DFT results

1. Cu6As4S9 (P1): r2SCAN+rVV10 calculated Eg^dir 0.46 eV
2. orthorhombic Na2AuSb (sodium gold antimonide) (Cmcm): r2SCAN density ρ 5.89 g/cm³, energy relative to competing phases -52 meV atom⁻¹, cohesive energy (E_coh) 2.58 eV atom⁻¹
3. MgCdSe2 (P-4m2): derived from AMSET without the carriers' screening of phonons (r2SCAN's bands fitted to HSE06's, with spin-orbit coupling), and from the phonons' Boltzmann equation (r2SCAN+rVV10) ZT_max (p-type, T = 300 K, calculated κph) 0.0212
4. cubic Ba6ZrS8 (barium zirconium sulfide) (Fm-3m): HSE06 calculated band gap 3.2 eV